Task: estimate the HSE06 result for RbLu2F7 in Imma.
Answer: computed band gap Eg 6.91 eV

Q: What does HSE06 give for Ba2SrCu3O6 in C2/m?
A: The computed band gap Eg is 2.81 eV.